DFT results

DFT-r2SCAN predicts that the Al_Hf–Al_Hf complex in ferroelectric orthorhombic HfO₂ (remark: the host may rearrange around Al_Hf–Al_Hf(0)) has a binding energy Eb (isolated defects minus complex) for Al_Hf⁰ + Al_Hf⁰ ⇌ (Al_Hf–Al_Hf)⁰ of 1.00 eV. DFT-HSE06 predicts that the C_O–Gaᵢ complex in β-Ga₂O₃ (remark: C_O–Ga_i(+6) may not be converged) has a binding energy Eb (isolated defects minus complex) for C_O³⁺ + Gaᵢ³⁺ ⇌ (C_O–Gaᵢ)⁶⁺ of -1.57 eV.